| Compound | Space group | Theory | α<sub>V</sub>/3 at 300 K (r2SCAN, full QHA) [ppm/°C] | Fraction of the positive contribution to thermal expansion canceled by modes with negative Grüneisen parameters at 300 K (r2SCAN) [%] |
|---|---|---|---|---|
| Cu4Si | I4/m | r²SCAN | 18.3 | 0.00 |